DFT results

An In atom (bonded to 5 O at 2.14 to 2.25 Å) in non-crystalline In–Ga–Zn oxide with [In]:[Ga]:[Zn] = 2:1:2 (defect-free, quenched sample 7) was studied in HSE06 on r2SCAN geometries (remark: such values missed their lab check, which had only other elements; a learned potential made the glass), where its quadrupole coupling constant C_Q of ¹¹⁵In equals 267 MHz.